When an ordered monolayer of the aminosilane C8H21NSi (O-H* + R-SiMe2(NMe2) → O-SiMe2R* + HNMe2, R = butyl) on Si(111), with one OH on each top Si atom (2.23 molecules per nm², 2 per cell) is calculated with rev-vdW-DF2 (remark: this kind of calculation missed its lab check), the monolayer thickness (from the uncoated surface's top atom to the molecules', not counting H) is 5.5 Å.
When an ordered monolayer of the carboxylic acid C13H10O2 (R-COOH → RCOO* + H*, R = biphenyl-4-yl, H* on a surface anion) on bare wurtzite ZnO(10-10) (3.98 molecules per nm², 2 per cell) is calculated with rev-vdW-DF2 (remark: this kind of calculation missed its lab check), the monolayer thickness (from the uncoated surface's top atom to the molecules', not counting H) is 9.4 Å.
When an ordered monolayer of the sulfonic acid C12H26O3S (R-SO3H → RSO3* + H*, R = dodecyl, H* on a surface anion) on Al₂O₃(1-102) (α phase, clean surface) (2.74 molecules per nm², 2 per cell) is calculated with rev-vdW-DF2 (remark: this kind of calculation missed its lab check), the monolayer thickness (from the uncoated surface's top atom to the molecules', not counting H) is 9.9 Å.
We ran rev-vdW-DF2 on an ordered monolayer of the phosphonic acid C12H11O3P (R-PO(OH)2 → RPO3H* + ½ H2, R = biphenyl-4-yl) on pristine Pt(111) (5 molecules per nm², 2 per cell) (remark: this kind of calculation missed its lab check; includes a rearrangement of the surface) and found that its monolayer thickness (from the uncoated surface's top atom to the molecules', not counting H) is 11.7 Å.